Simulation summary

Na5MnO4 in Pmn21, (010) surface, ending in 2 Na over Na, from the bulk band edges / r²SCAN+U / valence band maximum below the vacuum level: 2.64 eV
dibismuth tritelluride (Bi₂Te₃) in C2/m, antisite Te on the Bi sublattice (TeBi), Wyckoff position 4i (0.23, 0, 0.69), at the chemical potential limit that most favours the defect / r²SCAN+rVV10 with HSE06 band edges / formation energy for EF in the middle of the band gap: 0.32 eV
LaS2 in Pnma, Br on S's site, site 4c at 0.39 0.25 0.14, in the growth that favours it most / r²SCAN with HSE06 band edges / ΔEf(q = +1) with the Fermi energy at the VBM: -0.11 eV / ΔEf(q = 0) with the Fermi energy at the VBM: 1.18 eV / ΔEf(q = -1) with the Fermi energy at the VBM: 2.80 eV
TaMoN in P4/nmm / r²SCAN / shortest Mo–N distance: 2.19 Å / shortest Ta–N distance: 2.20 Å